1. Zn2C in P42/mnm, (001) surface, 4.9 Å film: GGA-PBEsol work function 4.5 eV
2. antifluorite Na2S in Fm-3m, (111) surface, 15.1 Å film: LAK (remark: doubtful: it includes the strain energy of another functional's geometry) surface energy 0.3 J/m2
3. Mg2AsI (11-20) surface in No. 160, 4.4 Å thick film: HSE electron affinity 3.1 eV
4. WRh3 in P63/mmc, (0001) surface, 6.6 Å film: GGA-PBEsol (remark: doubtful: it includes the strain energy of another functional's geometry) surface energy 3.0 J/m2
5. BeCdZn2S4 in No. 156, neutral Zn-on-Cd antisite defect (ZnCd), 32-atom simulation cell: GGA-PBEsol mean outward shift of the defect site's first shell of neighbours -0.138 Å, largest shift of a host atom 0.202 Å
6. IrPdGe (100) surface in No. 129, 7.7 Å thick film: GGA-PBEsol surface energy 1.6 J/m2
7. ordered Hf0.5Ti0.5N (11-20) surface in No. 187, 7.6 Å thick film: GGA-PBE density of states within about 0.2 eV of the Fermi level 0.603 states/eV per atom
8. ordered Hf0.125Zr0.875N in No. 12, Bi at the Zr position (BiZr) (site 2 of 4), substitution level 1/14: r²SCAN density of states within about 0.4 eV of the Fermi level 0.328 states/eV per atom